NiCo₅Se₈ (F4̄3m, cubic) | r2SCAN meta-GGA | theoretical band gap: 0.00 eV
ICl₂ (P1, triclinic) | r²SCAN with spin–orbit coupling | valence spin splitting: 87 meV | conduction spin splitting: 110 meV | conduction spin splitting coefficient α: 0.61 eV Å